[r2SCAN] Ni7Zn4Te2 (P4mm): bulk modulus = 125 GPa
[r2SCAN+rVV10] HgPd2Te6 (R-3, no. 148): bulk modulus = 62 GPa
[r2SCAN] Co4Ge (R-3m, no. 166): bulk modulus = 196 GPa
[r2SCAN] TiWN2 (P63/mmc, no. 194): bulk modulus = 335 GPa
[r2SCAN+rVV10] CaSnN2 (Pna21): bulk modulus = 98 GPa
[r2SCAN] CoPdPt2 (P4/mmm, no. 123): bulk modulus = 220 GPa
[r2SCAN+rVV10] BaAuBi (P63/mmc): bulk modulus = 47 GPa
[r2SCAN+U] TiV2O6 (Cm, no. 8): bulk modulus = 151 GPa
[r2SCAN+rVV10] RbKLa2S4 (Pnma, no. 62): bulk modulus = 42 GPa
[r2SCAN+rVV10] Rb2SnTe4 (P-1, no. 2): bulk modulus = 12 GPa
[r2SCAN] Hf2Ag2N (R-3m, no. 166): bulk modulus = 133 GPa
[r2SCAN] Ti7MoN8 (Immm, no. 71): bulk modulus = 300 GPa
[r2SCAN] Na7CuGa8Si16O48 (C2): bulk modulus = 130 GPa
[r2SCAN] La(CO3)F (P-62c): bulk modulus = 107 GPa [experiment: bulk modulus 105 GPa (bastnäsite, Birch-Murnaghan compression fit)]
[r2SCAN] Al16GeAs15 (I-43m, no. 217): bulk modulus = 74 GPa
[r2SCAN] NaTa7Sn2C6 (P-3m1, no. 164): bulk modulus = 175 GPa
[r2SCAN] KBa3Zn3Al2Si18 (P23, no. 195): bulk modulus = 71 GPa
[r2SCAN+rVV10] Sn2RuTe2 (P21, no. 4): bulk modulus = 67 GPa
[r2SCAN] Er6NiAl5O18 (P-1): bulk modulus = 215 GPa
[r2SCAN+rVV10] K2Mo6Se3S3 (P-3, no. 147): bulk modulus = 42 GPa
[r2SCAN] BaSrPt2O6 (P21/m, no. 11): bulk modulus = 81 GPa
[r2SCAN] NaAgBeSiS4 (Pc, no. 7): bulk modulus = 59 GPa
[PBEsol] LaNiIn (Pnma): bulk modulus = 81 GPa
[r2SCAN] CaPtAl (Pnma, no. 62): bulk modulus = 90 GPa